Computed values

| Crystal | Space group | Case | Functional | Remark | Formation energy [eV per atom] |
|---|---|---|---|---|---|
| Bi2 Mn1 Se2 Te2 | R-3m, no. 166 | two-dimensional crystal, 1 layer | PBE | doubtful: it includes the strain energy of another functional's geometry | -0.25 |